{"formula": "a-SiO₂ with 4.1 OH/nm²", "case": "reaction O-H* + O-InMe2* → (O)2InMe* + CH4 (later ligand exchange; following O-H* + InMe3 → O-InMe2* + CH4; the grafted In is bonded to one O of the surface), 1.45 nm² cell", "xc": "transition-state theory on HSE06-D3(BJ)//r²SCAN+rVV10", "remark": "r2SCAN+rVV10 missed its lab check on barriers; one patch of a glass that a learned potential made", "log10(k/s⁻¹) at 100 °C": -0.7, "log10(k/s⁻¹) at 200 °C": 2.1, "log10(k/s⁻¹) at 300 °C": 3.9, "log10(k/s⁻¹) at 400 °C": 5.2}
{"formula": "amorphous InGaZnO4 (cooled at 3 K/ps)", "case": "O atom (bonded to 1 In, 1 Ga and 2 Zn; to 1 In, 1 Ga and 1 Zn without the defect; 3.69 Å from the defect) at an O vacancy holding one H (charge +1; as H on metal; the missing O was bonded to 1 In, 1 Ga and 2 Zn; nearest metals Zn at 1.7 Å, Zn at 1.8 Å, Ga at 2.1 Å, In at 3.0 Å and Zn at 3.2 Å)", "xc": "HSE06 on r²SCAN geometries", "remark": "such values missed their lab check; a learned potential made the glass; includes a lasting rearrangement of the glass", "C_Q (e²qQ/h) of ¹⁷O [MHz]": 2.01}
{"formula": "hexagonal LiYGa₄", "sg": "P6̄m2", "case": "r2SCAN structure", "xc": "HSE06", "product of bulk resistivity and electron mean free path for current along a, with constant mean free path [×10⁻¹⁶ Ω m²]": 84.7, "c-axis ρ₀λ figure of merit in the constant-mean-free-path approximation [×10⁻¹⁶ Ω m²]": 123, "ρ·λ (constant-MFP model, with ρ taken as 3/Tr σ) [×10⁻¹⁶ Ω m²]": 94.5}
{"formula": "tetragonal (P42/nmc) HfO2 with Sm on 18.8% of the cation sites and compensating vacancies on 4.69% of the O sites", "case": "stress-free, one quasi-random Hf26Sm6O61 cell", "xc": "HSE06 on r²SCAN+rVV10 geometries", "remark": "the same calculation in r2SCAN+rVV10 missed its lab check; the polar phase is strongly distorted; the tetragonal cell is distorted, and is tetragonal only on average; nearer to cubic than to tetragonal", "energy relative to the polar o-phase (Pca2_1) [meV per formula unit]": -65.7}
{"formula": "fluorite CoSi2(211) with a flat, clean surface", "case": "primitive surface cell", "xc": "r2SCAN", "remark": "not checked against measurements", "probability of electron reflection into another band": 0.52}
{"formula": "gaseous FeCp(OH)", "case": "name: (cyclopentadienyl)(hydroxo)iron", "xc": "r²SCAN-D4//ωB97X-D3(BJ)", "remark": "not checked against measurements; a ground state's spin is unsure", "adiabatic IE [eV]": 7.47}
{"formula": "aqueous conversion of [VO(H2O)5]²⁺ (octahedral, doublet) to [VO(H2O)4]²⁺ (square pyramidal, doublet)", "case": "balanced by liquid water", "xc": "ωB97M-V/SMD//B3LYP-D4 with no outer waters", "remark": "not checked against measurements", "standard Gibbs energy change at 25 °C [kJ mol⁻¹]": 27.4}
{"formula": "OSG network (SiCOH) of composition Si₃₂C₁₆O₄₈H₃₂ whose bridging units are 25% CH₂", "case": "one H2O molecule", "xc": "rev-vdW-DF2 on r²SCAN+rVV10 geometries", "remark": "not checked against measurements; the glass is a bond-switching model", "ΔE_sol (free gas → lowest-energy site, negative if exothermic, median over 5 cells) [eV]": -0.51}
{"formula": "interstitial O at the Σ75 (3 4̄ 0)/(2 1̄1 10) 52.2° asymmetric grain boundary in CsCl-type NiAl", "case": "site ranked 1 of 141 from the most stable by a learned potential, 0.81 solute atoms per nm²", "xc": "r2SCAN", "remark": "may depend on the cell's size", "closest O-Al approach [Å]": 1.79, "V_Voronoi(O solute) [Å3]": 10.5}
{"formula": "4H-SiC", "sg": "P63mc", "case": "In on C's site, on the 2b site with 4 Si neighbours at a mean 1.88 Å", "xc": "HSE06", "remark": "not checked against measurements", "lowest charge state that is stable [e]": -1}
{"formula": "amorphous phase of In-Ga-Zn-O with 10:1:1 cation stoichiometry", "case": "O atom (bonded to 4 In at 2.02 to 2.63 Å), defect-free, quenched sample 3", "xc": "LAK on r²SCAN geometries", "remark": "such values missed their lab check; a learned potential made the glass", "C_Q (e²qQ/h) of ¹⁷O [MHz]": 3.21}
{"formula": "otherwise clean AlN(10-10)", "case": "reaction Cl* + H* → HCl(g) (recombinative desorption) at two bonded surface atoms (Al-Cl and N-H), 1.23 nm² cell", "xc": "r²SCAN+rVV10", "remark": "not checked against measurements", "E_rxn to fully separated products [eV]": 3.51}
{"formula": "monoclinic zirconia", "case": "point defect Crᵢ", "xc": "DD-RSH-CAM", "remark": "a lower state may be missing; this method missed its lab check on levels", "spectral width of the emission at T = 300 K (e⁻ capture, initial q = +3) [eV]": 0.82}
{"formula": "amorphous AlF₃ (a-AlF₃)", "case": "ligand transfer F* + Hhfac → hfac* + HF, which hands hfac to a top Al atom (originally bonded to 5 F), 1.39 nm² cell", "xc": "r²SCAN+rVV10", "remark": "one site of one small amorphous model; the product has a lower form", "d(O–Al) of the new bond in the product [Å]": 1.74}
{"formula": "bare Si(100), with buckled dimers (p(2×2))", "case": "band of the umbrella of CH3 bonded to Si (3 modes per cell) at the reacting site after the step SiMe3(NMe2) → SiMe3* + NMe2*, 1.2 nm² cell", "xc": "r²SCAN+rVV10", "remark": "not checked against measurements; this method's intensities are noisy on Si and Ge, and weak ones by twofold or more; the product may have lower forms", "IR intensity per cell with the field normal to the surface [km/mol]": 5.7}
{"formula": "Pca2_1 Hf₀.₅Zr₀.₅O₂ (001) slab in vacuum (3 cation layers)", "case": "polar axis c, Hf and Zr in alternate planes, bare", "xc": "LDA on r²SCAN+rVV10 geometries", "remark": "not checked against measurements", "polymorph energy of the bulk from which the slab was cut, measured from the monoclinic (P21/c) bulk [meV per cation]": 43.9}
{"formula": "clean Ru(0001)", "case": "O atom (bonded to S, and to Ru of the surface; one of 2 alike) of intact adsorbed MeSO3H, coverage 0.99 per nm²", "xc": "PBEsol ΔSCF on r²SCAN+rVV10 geometries", "remark": "not checked against measurements; at best metastable, as a reacted form is lower", "core-level O 1s binding-energy shift (relative to O bonded to S in gaseous MeSO3H, after adding the adsorbate-free surface's work function) [eV]": -0.65}
{"formula": "gallium arsenide (GaAs)", "case": "point defect Oᵢ, in its lowest form at each charge", "xc": "r2SCAN", "isotropic elastic dipole in charge state -2 with the Fermi level at the VBM (positive for lattice expansion) [eV]": 3.5}
{"formula": "hydroxylated β-Ga2O3(010), with 5.8 terminal OH and 5.8 bridging OH per nm², after replacing 5.8 OH per nm² by Br", "case": "1.37 nm² cell", "xc": "rev-vdW-DF2//r²SCAN+rVV10", "vacuum level shift relative to the unmodified surface, referenced to the electrostatic potential deep in the slab [eV]": 1.05}
{"formula": "amorphous gallium zinc oxide with an atomic Ga:Zn ratio of 1:1", "case": "O atom (bonded to 4 Zn; 3.14 Å from the defect) at an O vacancy holding two H (charge +2; as one H on metal and a hydroxyl; the missing O was bonded to 2 Ga and 2 Zn; nearest metals Ga at 1.8 Å, Zn at 2.6 Å, Zn at 2.9 Å, Ga at 3.0 Å and Zn at 3.1 Å)", "xc": "r2SCAN", "remark": "such values missed their lab check; a learned potential made the glass", "C_Q (e²qQ/h) of ¹⁷O [MHz]": 1.74, "electric field gradient asymmetry parameter": 0.20}
{"formula": "β-Si₃N₄(0001) (6.0 NH₂/nm², 6.0 NH/nm²)", "case": "C atom (in C4H10AlO; bonded to 3 H and C; one of 2 alike) of the adsorbed product of the step N-H* + AlMe2(OiPr) → N-AlMe(OiPr)* + CH4, coverage 0.67 per nm²", "xc": "PBEsol ΔSCF on r²SCAN+rVV10 geometries", "remark": "not checked against measurements; the product may have lower forms", "C 1s binding energy minus that of C bonded to 3 H and one C in gaseous AlMe2(OiPr) [eV]": -1.62}
{"formula": "a-Al₂O₃ (7.2 OH/nm²)", "case": "Mo(CO)6 adsorbed on a full inhibitor layer of 1,2,4-triazole (bound by triazole + OH* → C2H2N3* + H2O; 2.7 per nm²), less one molecule per cell,, 1.11 nm² cell", "xc": "transition-state theory on r²SCAN+rVV10", "remark": "not checked against measurements; one patch of a glass that a learned potential made; the slab has a lower form; with estimated vibrations", "Arrhenius desorption activation energy of the intact molecule at 250 °C [eV]": 0.54, "log10 of the desorption prefactor of the molecularly adsorbed species in s⁻¹ at 250 °C": 16.4, "log10 of the rate coefficient for molecular desorption in s⁻¹ at 150 °C": 9.9, "log10 of the rate coefficient for molecular desorption in s⁻¹ at 250 °C": 11.2, "log10 of the rate coefficient for molecular desorption in s⁻¹ at 350 °C": 12.0}
{"formula": "amorphous phase of In-Ga-Zn-O with 1:1:4 cation stoichiometry", "case": "Zn atom (bonded to 4 O at 1.95 to 2.08 Å), defect-free, quenched sample 4", "xc": "r2SCAN", "remark": "such values missed their lab check; a learned potential made the glass", "electric quadrupole interaction constant C_Q(⁶⁷Zn) [MHz]": 16.6, "electric field gradient asymmetry parameter": 0.15}
{"formula": "single Re atom on free-standing graphene with a six-atom vacancy (one ring removed) whose 6 edge atoms are substituted by O", "xc": "rev-vdW-DF2 on r²SCAN+rVV10 geometries", "remark": "not checked against measurements; a lower state that displaces an atom of the sheet isn't counted", "cross-layer diffusion barrier from the global-minimum site [eV]": 2.47}